At the r2SCAN level, monoclinic Cu₂ZnGeTe₃Se in Cm, monoclinic shows an alloy formation enthalpy from the I4̄2m parent compounds Cu₂ZnGeTe₄ and Cu₂ZnGeSe₄ of 10.90 meV per atom.